DFT results

With ωB97M-V/SMD//B3LYP-D4, we obtain for the second transition state in the aqueous cleavage of the B-O bond of B(OH)2-OSi(OH)3 (a cluster model of borosilicate glass) by two HF (3 further explicit waters, etchant at 1 mol/L, its parts already together, associative path; at this point: H transfer) a B–O(leaving group) Wiberg bond index of 0.69, an IAO partial charge of the central B of 0.95 e and an IAO charge on the leaving O of -0.88 e.

Calculations on the second transition state in the aqueous cleavage of the B-O bond of B(OH)2-OSi(OH)3 (a cluster model of borosilicate glass) by H2O2 (keeping its O-O bond) (3 further explicit waters, etchant at 1 mol/L, associative path; at this point: H transfer) with ωB97M-V/SMD//B3LYP-D4 yield a B–O(leaving group) Wiberg bond index of 0.62, an IAO partial charge of the central B of 0.89 e and an IAO charge on the leaving O of -0.82 e.

With ωB97M-V/SMD//B3LYP-D4, we obtain for the intermediate in the aqueous cleavage of the B-O bond of [B(OH)F2-OSiH3]⁻ (a cluster model of borosilicate glass) by HF (3 further explicit waters, etchant at 1 mol/L, dissociative path; at this point: with the bond broken and nothing in its place) a B–O(leaving group) Wiberg bond index of 0.09, an IAO partial charge of the central B of 1.10 e and an IAO charge on the leaving O of -0.91 e.

With ωB97M-V/SMD//B3LYP-D4, we obtain for the second transition state in the aqueous cleavage of the B-O bond of B(OH)F-OSi(OH)3 (a cluster model of borosilicate glass) by H3PO4 (3 further explicit waters, etchant at 1 mol/L, associative path; at this point: 2 H transfers) a B–O(leaving group) Wiberg bond index of 0.68, an IAO partial charge of the central B of 0.95 e and an IAO charge on the leaving O of -0.84 e.